When Al3NAs2 in I-4m2 (P = 12 GPa) is calculated with GGA-PBEsol, the computed Eg (direct) is 0.812 eV.
When BaSrCa2O2Te2 in P3m1 ((0001) biaxial strain, ε = +3.6%) is calculated with mTASK, the computed Eg (direct) is 5.194 eV.
When rhombohedral Al4C3 in R-3m is calculated with HSE, the computed Eg (direct) is 2.934 eV.
When BeCd3Te4 in I-42m is calculated with HISS+SOC, the computed Eg (direct) is 2.016 eV.